Sr3AlO4F (space group I4/mcm) by r2SCAN -> bulk modulus 100 GPa
Rh4Pd2In2C (space group P4/mmm) by r2SCAN -> density 10.97 g/cm³, energy above competing phases 41 meV/atom, cohesive energy 4.99 eV/atom, states at Fermi level 0.79 per eV per atom
hafnium titanium nitride HfTi2N2 (space group Immm) by r2SCAN -> bulk modulus 213 GPa
RbAlSiO4 (space group Pna21) by a fit to the RPA's screening (on r2SCAN's bands) -> inverse range of the screening 1.36 Å⁻¹